Simulation summary

Crystal	System	Theory	Remark	Result
rock salt ZnO with Mn on 25% of the cation sites	stress-free, one quasi-random Zn36Mn12O48 cell	DFT (r2SCAN)	not checked against measurements	lattice parameter a 4.311 Å
anatase TiO2 co-doped with 1 W on Ti and 2 N on O sites per 16 formula units	most favorable arrangement found, cell and ions relaxed, space group Pm, axes referred to ideal anatase, a ≤ b	DFT-LDA	not checked against measurements	lattice parameter a 3.734 Å; lattice parameter b 3.784 Å; lattice constant c 9.451 Å; formula-unit volume 33.38 Å^3; maximum lattice angle deviation from 90° 0.4 degrees
layered hexagonal phase of AlN containing zinc at 8.33% and zirconium at 8.33% of the cation sites, constrained to stay flat	on a wurtzite-phase (0001) template at +3% epitaxial strain, single quasirandom Al40Zn4Zr4N48 supercell	DFT (PBEsol)	not checked against measurements	lattice parameter a 3.267 Å; c 4.378 Å
polar Pca2₁ phase of HfO2 with 9.38 cat.% Sc and 9.38 cat.% V	fully relaxed Hf26Sc3V3O64 supercell, one special quasi-random structure	DFT (PBEsol)	not checked against measurements	lattice parameter a 5.251 Å; lattice constant b 4.987 Å; c 5.030 Å
polar orthorhombic (Pca21) HfO2 with Nd on 6.25% of the cation sites and compensating vacancies on 1.56% of the O sites	(001) film at 0% biaxial strain, one quasi-random Hf30Nd2O63 cell	r²SCAN+rVV10	not checked against measurements	lattice parameter a 5.258 Å; lattice constant b 5.041 Å; c 5.083 Å
wz-AlN:Ga,Gd with 4.17% Ga and 4.17% Gd as percentages of all cation sites	fully relaxed Al44Ga2Gd2N48 supercell, one special quasi-random structure	DFT-LDA	not checked against measurements	lattice parameter a 3.121 Å; c 4.987 Å
polar orthorhombic (Pca21) Hf0.5Zr0.5O2 with Ti on 12.5% of the cation sites	(111) film, -2% biaxial strain, one Hf14Zr14Ti4O64 SQS	DFT (PBEsol)	not checked against measurements	lattice parameter a 5.172 Å; lattice constant b 4.958 Å; c 4.996 Å
rock-salt MgO with 4 Be for Mg in 16 formula units	one quasi-random cell, (111) film clamped to the lattice of TiN, space group P1, pseudocubic axes a ≤ b ≤ c	DFT-LDA	not checked against measurements; for one orientation of the dopants; the film keeps a shear from its dopants' order	lattice parameter a 4.142 Å; lattice parameter b 4.147 Å; lattice constant c 4.170 Å
layered hexagonal phase of AlN containing magnesium at 16.7% and silicon at 16.7% of the cation sites, constrained to stay flat	on a wurtzite-phase (0001) template at +2% epitaxial strain, single quasirandom Al32Mg8Si8N48 supercell	DFT-LDA	not checked against measurements	lattice parameter a 3.162 Å; c 4.268 Å
w-GaN:Cr with Cr at 25% of cation sites	fully relaxed Ga36Cr12N48 supercell, one special quasi-random structure	DFT (PBEsol)	not checked against measurements	lattice parameter a 3.185 Å; c 5.171 Å
layered hexagonal phase of AlN containing zinc at 8.33% and hafnium at 8.33% of the cation sites, constrained to stay flat	on a wurtzite-phase (0001) template at -3% epitaxial strain, single quasirandom Al40Zn4Hf4N48 supercell	DFT (r2SCAN)	not checked against measurements	lattice parameter a 3.071 Å; c 4.824 Å
(Zn, Sb) co-doped rutile TiO2 with 1 Zn and 2 Sb on Ti sites in 16 formula units	lowest-energy config. found, stress = 0, SG P1, ideal rutile axes, a ≤ b	r²SCAN+rVV10	not checked against measurements; the rutile cell can't hold a distortion that may lower it; its symmetry isn't settled	lattice parameter a 4.608 Å; lattice parameter b 4.608 Å; lattice constant c 2.978 Å; formula-unit volume 31.61 Å^3; maximum lattice angle deviation from 90° 0.2 degrees
zinc blende GaN with Li on 4.17% of the cation sites and Ti on 8.33% of the cation sites	stress-free, one quasi-random Ga42Ti4Li2N48 cell	DFT (PBEsol)	not checked against measurements	lattice parameter a 4.508 Å
Zn/Mo co-doped rocksalt AlN with 25% Zn and 8.33% Mo on the cation sites	fully relaxed Al32Zn12Mo4N48 supercell, one special quasi-random structure	DFT-LDA	not checked against measurements	lattice parameter a 4.113 Å
flat-held layered hexagonal AlN containing P substituents on 2.08% of anion sites	supercell of Al48PN47, σij = 0 for all components	DFT (r2SCAN)	not checked against measurements	lattice parameter a 3.307 Å; c 4.184 Å
polar Pca2₁ phase of Hf0.5Zr0.5O2 with 3.12 cat.% Ca and 6.25 cat.% Ta	fully relaxed Zr15Hf14Ta2CaO64 supercell, one special quasi-random structure	DFT (r2SCAN)	not checked against measurements	lattice parameter a 5.269 Å; lattice constant b 5.048 Å; c 5.080 Å
Ca/Nb co-doped rocksalt GaN with 33.3% Ca and 16.7% Nb on the cation sites	fully relaxed Ga24Ca16Nb8N48 supercell, one special quasi-random structure	r²SCAN+rVV10	not checked against measurements	lattice parameter a 4.568 Å
zinc-blende-type GaN alloyed with Zn and Sn at cation fractions of 4.17% and 4.17%, respectively	fully relaxed Ga44Zn2Sn2N48 supercell, one special quasi-random structure	DFT (r2SCAN)	not checked against measurements	lattice parameter a 4.522 Å
TiO2 (rutile, 8 f.u.) with Zn-for-Ti substitution (×1) and interstitial Zn (×1)	lowest-energy config. found, stress = 0, SG P1, ideal rutile axes, a ≤ b	r²SCAN+rVV10	not checked against measurements; functionals give different forms of the rutile cell	lattice parameter a 4.615 Å; lattice parameter b 4.786 Å; lattice constant c 2.955 Å; formula-unit volume 32.63 Å^3; maximum lattice angle deviation from 90° 0.3 degrees
layered hexagonal (held flat) GaN with Mg on 8.33% of the cation sites and Hf on 8.33% of the cation sites	clamped to the wurtzite phase's (0001) plane at +2% biaxial strain, one quasi-random Ga40Mg4Hf4N48 cell	r²SCAN+rVV10	not checked against measurements	lattice parameter a 3.293 Å; c 4.791 Å
Mg/Si co-doped rocksalt Al0.75Sc0.25N with 8.33% Mg and 8.33% Si on the cation sites	fully relaxed Al28Sc12Si4Mg4N48 supercell, one special quasi-random structure	DFT (PBEsol)	not checked against measurements	lattice parameter a 4.179 Å
perovskite BaZrO3 with 1 Ba for Zr and 1 O vacancy in 8 formula units	lowest arrangement found, stress-free, space group P1, pseudocubic axes a ≤ b ≤ c	DFT-LDA	not checked against measurements	lattice parameter a 4.152 Å; lattice parameter b 4.184 Å; lattice constant c 4.188 Å; formula-unit volume 72.74 Å^3; average M–X–M angle between connected octahedra 165.0 degrees; maximum lattice angle deviation from 90° 0.4 degrees
rocksalt MgO with 1 Ga_Mg and 1 Li_Mg per 16 f.u.	most favorable arrangement found, cell and ions relaxed, space group I4/mmm, referred to pseudo-cubic axes a ≤ b ≤ c	DFT (PBEsol)	not checked against measurements	lattice parameter a 4.202 Å; lattice parameter b 4.202 Å; lattice constant c 4.205 Å; formula-unit volume 18.56 Å^3
superlattice of alternating (001) layers of rock-salt MgO and BeO	2 and 1 cation planes in turn, stress-free, space group Cm, pseudocubic axes a ≤ b	r²SCAN+rVV10	not checked against measurements; the rock-salt cell is probably only metastable; functionals give different forms of the rock-salt cell	lattice parameter a 4.071 Å; lattice parameter b 4.071 Å; lattice constant c 4.390 Å; formula-unit volume 18.16 Å^3; maximum lattice angle deviation from 90° 1.7 degrees